Simulation summary

the reaction Al(Me-amd)Cl2* → AlCl2* + Me-amd* on Al/Cu-terminated η2-CuAl(001) (axes b < c < a) (Me-amd: N,N'-dimethylacetamidinate) was studied in rev-vdW-DF2, where its stretched Al-N bond length in the TS geometry (bond breaking) equals 2.61 Å, its rigid-slab imaginary frequency at the first-order saddle point, given as a positive number equals 78 1/cm, its net atomic Bader charges summed over the adsorbate in the transition state equals -0.79 e and its ZPE correction to Ea,fwd equals -0.03 eV.
the reaction Al(N(CH3)2)2(acac)* → Al(N(CH3)2)(acac)* + N(CH3)2* on Al-terminated Ni2Al3(10-11) (acac: acetylacetonate) was studied in rev-vdW-DF2, where its stretched Al-N bond length in the TS geometry (bond breaking) equals 3.36 Å, its rigid-slab imaginary frequency at the first-order saddle point, given as a positive number equals 64 1/cm, its net atomic Bader charges summed over the adsorbate in the transition state equals -2.45 e and its ZPE correction to Ea,fwd equals -0.06 eV.